{"compound": "TiVMn2S8", "space_group": "No. 2", "system": "P-1 atomic arrangement with 33% mixed pairs", "method": "r2SCAN+rVV10", "theoretical density [g/cm3]": 3.504, "mean nearest-neighbour (NN) spacing [Å]": 2.347, "unit-cell parameter a [Å]": 6.593, "cell parameter along the b axis [Å]": 6.637, "lattice parameter c [Å]": 10.60}
{"compound": "MnCo2Pb", "space_group": "No. 225", "system": "-1.5% uniaxial strain parallel to [001]", "method": "PBEsol", "theoretical density [g/cm3]": 11.71, "mean nearest-neighbour (NN) spacing [Å]": 2.597, "shortest bond length from Co to its first coordination sphere [Å]": 2.597, "d_max from Co to its first coordination shell [Å]": 2.597, "mean transverse strain ε_trans [%]": 0.603}
{"compound": "lutetium monotelluride (LuTe)", "space_group": "No. 194", "method": "r2SCAN", "theoretical density [g/cm3]": 9.174, "mean nearest-neighbour (NN) spacing [Å]": 2.996, "unit-cell parameter a [Å]": 4.181, "lattice parameter c [Å]": 14.47, "mean Lu-site bond distance (CN = 6) [Å]": 3.017}
{"compound": "ordered In0.75Ga0.25Sb", "space_group": "No. 24", "method": "r2SCAN", "theoretical density [g/cm3]": 5.579, "mean nearest-neighbour (NN) spacing [Å]": 2.756, "unit-cell parameter a [Å]": 6.448, "cell parameter along the b axis [Å]": 6.460, "lattice parameter c [Å]": 25.76}
{"compound": "Sr6CTeCl6", "space_group": "P4/mmm", "method": "r2SCAN", "theoretical density [g/cm3]": 3.297, "mean nearest-neighbour (NN) spacing [Å]": 2.891, "unit-cell parameter a [Å]": 6.077, "lattice parameter c [Å]": 11.98, "average distance from the Sr site to its first coordination shell [Å]": 2.987}
{"compound": "VOH3", "space_group": "No. 39", "method": "rev-vdW-DF2", "theoretical density [g/cm3]": 2.114, "mean nearest-neighbour (NN) spacing [Å]": 1.389, "unit-cell parameter a [Å]": 4.875, "cell parameter along the b axis [Å]": 8.404, "lattice parameter c [Å]": 5.365, "average distance from the H site to its first coordination shell [Å]": 1.136}
{"compound": "SnSi2O6", "space_group": "C222", "method": "r2SCAN", "theoretical density [g/cm3]": 3.091, "mean nearest-neighbour (NN) spacing [Å]": 1.646, "unit-cell parameter a [Å]": 5.188, "cell parameter along the b axis [Å]": 9.558, "lattice parameter c [Å]": 5.869, "mean Sn-site bond distance (CN = 4) [Å]": 1.923}
{"compound": "PbZn3Se2Te2", "space_group": "No. 25", "method": "PBEsol", "theoretical density [g/cm3]": 5.912, "mean nearest-neighbour (NN) spacing [Å]": 2.584, "unit-cell parameter a [Å]": 4.199, "cell parameter along the b axis [Å]": 4.290, "lattice parameter c [Å]": 12.73, "mean Pb-site bond distance (CN = 4) [Å]": 3.006}
{"compound": "Sc3AsOS2", "space_group": "No. 12", "method": "r2SCAN", "theoretical density [g/cm3]": 3.554, "mean nearest-neighbour (NN) spacing [Å]": 2.393, "unit-cell parameter a [Å]": 16.90, "cell parameter along the b axis [Å]": 3.641, "lattice parameter c [Å]": 9.254, "β (conventional cell) [deg]": 107.9}
{"compound": "γ-silicon nitride", "system": "+0.8% uniaxial strain parallel to [110]", "method": "HSE06", "theoretical density [g/cm3]": 4.048, "mean nearest-neighbour (NN) spacing [Å]": 1.799, "shortest bond length from N to its first coordination sphere [Å]": 1.768, "d_max from N to its first coordination shell [Å]": 1.878, "mean transverse strain ε_trans [%]": -0.127, "measured": "unstrained Si3N4 (cubic spinel, Fd-3m): density = 4 g/cm³ (X-ray density, X-ray diffraction)"}
{"compound": "Sn4ZnTe5", "space_group": "No. 139", "method": "r2SCAN", "theoretical density [g/cm3]": 6.349, "mean nearest-neighbour (NN) spacing [Å]": 2.976, "unit-cell parameter a [Å]": 4.462, "lattice parameter c [Å]": 30.96, "mean Zn-site bond distance (CN = 6) [Å]": 3.041}
{"compound": "Pt2Cu3Al5", "space_group": "P4/mmm", "method": "r2SCAN", "theoretical density [g/cm3]": 8.742, "mean nearest-neighbour (NN) spacing [Å]": 2.596, "unit-cell parameter a [Å]": 3.092, "lattice parameter c [Å]": 14.22, "average distance from the Cu site to its first coordination shell [Å]": 2.727}